Within TASK, an interstitial H defect in the near-interface region of an amorphous HfO₂/monolayer WSe₂ stack (0.4 Å into the monolayer WSe2 from interface 1, bonded to 1 O at charge +1, bonded to 1 Hf at charge -1) (remark: one site in one model; its depth differs with its charge; the same calculation in HSE06 missed its lab check) is found to have an effective electron correlation energy, U_eff, of the defect in charge state 0 of -3.04 eV.
the molecular O₂ interstitial defect in low-density a-InGaZnO₄ (5.24 g/cc) (cavity-adjacent position occupied in the 0 charge state by spin-triplet O₂, with a 2.40 Å Zn–O bond and the second O uncoordinated by metal) was studied in r2SCAN (remark: a learned potential made the glass; not checked against measurements, and a related check on crystals missed; one site in one model), where its U_eff equals 0.19 eV.
nitrogen incorporated in place of oxygen in an amorphous In-Zn-O network (In-to-Zn ratio of 1 to 2) (Zn–O bond distances of 1.86, 1.90 and 1.90 Å at this oxygen site before the defect is introduced) was studied in HSE06 (remark: a learned potential made the glass; not checked against measurements, and a related check on crystals missed; a single hole may be bound too weakly; one site in one model), where its U_eff equals 0.16 eV.
Within HISS, near-interfacial nitrogen vacancy in the SiO₂/GaN(11̄00) system (interface 2, 3.4 Å into GaN, 4×Ga coordination) (remark: one site in one model; the same calculation in HSE06 missed its lab check) is found to have an effective electron correlation energy, U_eff, of the defect in charge state +2 of -0.10 eV, an effective electron correlation energy, U_eff, of the defect in charge state +1 of 2.59 eV and an effective electron correlation energy, U_eff, of the defect in charge state 0 of 0.12 eV.